DFT results

[r2SCAN-L] AlIn₂N₃ (space group P3̄m1), P = 3 GPa: average volume per atom = 11.1 Å³/atom
[HISS+SOC] HgMg₂SSe₂ (space group P3m1): computed direct gap E_g,dir = 1.816 eV, hole effective mass (harmonic mean over directions) = 0.323 m0
[HSE06] Al₂BiSbTe₄ (space group P2/m), P = 1 GPa (remark: without LO-TO splitting): highest optical phonon frequency at Γ = 258 1/cm
[PET-MAD-S 1.6 (machine-learned potential)] Zr5TaPd2Zn4 (space group I4/mmm): average volume per atom = 17.9 Å³/atom
[HSE06] L12 Pd₃Ti (space group Pm3̄m): DOS within ~0.4 eV of E_F = 0.545 states/eV per atom
[PET-MAD-S 1.6 (machine-learned potential)] ReV₂ (space group P3̄m1) (remark: without LO-TO splitting): highest optical phonon frequency at Γ = 249 1/cm
[r²SCAN] Ir₂VZn (space group P4/mmm): formation enthalpy = -0.46 eV per atom
[r²SCAN] Ba₂GaO₆Ta (space group Fm3̄m): computed band-gap energy = 4.46 eV